DFT results

CH at the Se site of a free-standing CdI2-type (1T) PtSe₂ monolayer by r2SCAN+rVV10 (remark: not checked against measurements) => formation energy when neutral (from graphite, H2 gas and solid Se) 3.10 eV
freestanding monolayer h-BN with H substituted at the N site by r2SCAN+rVV10 (remark: depends on the cell's size; not checked against measurements) => formation energy when neutral (from H2 gas and N2 gas) 6.23 eV
substrate-free 1L 2H-WS₂ with one Li adatom by rev-vdW-DF2 (remark: depends on the cell's size; not checked against measurements) => ΔHf(q = 0) vs bcc Li 0.11 eV
free-standing ML InSe containing one (CH)_Se center by r2SCAN+rVV10 (remark: not checked against measurements) => formation energy when neutral (from graphite, H2 gas and solid Se) 3.64 eV
substrate-free 1L 2H-MoTe₂ with one In adatom by rev-vdW-DF2 (remark: not checked against measurements) => neutral defect formation energy relative to bulk In 1.19 eV
interstitial sulfur within the layer of free-standing single-layer 1T-ZrS₂ by HSE06 hybrid DFT (remark: the same atoms are lower as another defect; depends on the cell's size; not checked against measurements) => formation energy of the neutral defect relative to α-S 3.09 eV, ΔEf, neutral charge state, Zr-rich conditions 5.74 eV, ΔEf, neutral charge state, S-rich conditions 3.09 eV
Pd substituting for W in free-standing monolayer 2H-WSe₂ by HSE06 hybrid DFT (remark: a hybrid suits the metal reservoir poorly; a lower bound, as the guest's own compounds aren't counted; not checked against measurements) => formation energy of the neutral defect under W-rich conditions, with μ_Pd referenced to fcc Pd 3.74 eV, formation energy of the neutral defect under Se-rich conditions, with μ_Pd referenced to fcc Pd 1.79 eV
Cr substituting for Mo in free-standing monolayer 2H-MoS₂ by r2SCAN+rVV10 (remark: not checked against measurements) => E_f (q = 0) relative to bcc Cr and bcc Mo 1.13 eV
O substituting for Se in free-standing monolayer 2H-MoSe₂ by HSE06 hybrid DFT (remark: not checked against measurements) => E_form (neutral, O₂(g) and Se(s) reservoirs) -1.15 eV
Janus 2H WSSe monolayer (no substrate) with substitutional P_Se by HSE06 hybrid DFT (remark: not checked against measurements) => formation energy when neutral (from black P and solid Se) 1.62 eV
an adatom of N on free-standing monolayer 1T-SnS2 by rev-vdW-DF2 (remark: the same atoms are lower as another defect; not checked against measurements) => neutral defect formation energy referenced to N₂ gas 2.49 eV
Nb substitutional at the Ti site of freestanding single-layer TiS₃ by rev-vdW-DF2 (remark: not checked against measurements) => formation energy when neutral (from bcc Nb and hcp Ti) 0.65 eV
interstitial tin within the layer of free-standing single-layer 1T-SnSe₂ by r2SCAN+rVV10 (remark: depends on the cell's size; a carrier spreads over the cell; the same atoms are lower as another defect; not checked against measurements) => formation energy of the neutral defect relative to α-Sn 0.99 eV, ΔEf, neutral charge state, Sn-rich conditions 0.99 eV, ΔEf, neutral charge state, Se-rich conditions 2.10 eV
substitutional defect Se_S in an unsupported 1T-HfS₂ sheet one monolayer thick by rev-vdW-DF2 (remark: a lower bound, as the guest's own compounds aren't counted; not checked against measurements) => ΔHf(q = 0), Hf-rich, Se referenced to its elemental solid -1.91 eV, ΔHf(q = 0), S-rich, Se referenced to its elemental solid 0.45 eV
H adatom defect in free-standing monolayer GaTe by HSE06 hybrid DFT (remark: the same atoms are lower as another defect; not checked against measurements) => neutral defect formation energy referenced to H₂ gas 1.85 eV